With DFT (PBEsol), we obtain for SnPbSi2Ge4 (No. 82) (remark: doubtful: it includes the strain energy of another functional's geometry) an E_mix (ref. SnSiGe2 and PbSiGe2, both I-42d) of 1.734 meV/atom.